We ran optB88-vdW//rev-vdW-DF2 on Ir(acac)3 adsorbed on the Ir(111) surface (acac: acetylacetonate) (remark: the same calculation in rev-vdW-DF2 missed its lab check on binding energies) and found that its harmonic free energy of adsorption at 10 Pa (200 °C) is -0.44 eV, its harmonic free energy of adsorption at 10 Pa (300 °C) is -0.06 eV and its harmonic free energy of adsorption at 10 Pa (400 °C) is 0.33 eV.

We ran scalar-relativistic r2SCAN on an isolated pair of neutral N and Kr atoms (lowest electronic state found, positive if the Kr end is positive) and found that its dipole moment (0.9 Å apart) is 0.37 D, its dipole moment (1 Å apart) is 1.16 D, its dipole moment (1.1 Å apart) is 1.89 D, its dipole moment (1.2 Å apart) is 2.48 D, its dipole moment (1.3 Å apart) is 2.91 D and its dipole moment (1.4 Å apart) is 3.19 D.